Simulation summary

formula	system	functional	V/N_cation [Å³]
antipolar orthorhombic (Pbca) Hf0.5Zr0.5O2 co-doped with 3.12 cat.% Ba and 3.12 cat.% W	cell and ions relaxed to zero stress, single Hf15Zr15BaWO64 SQS cell	r²SCAN+rVV10	33.63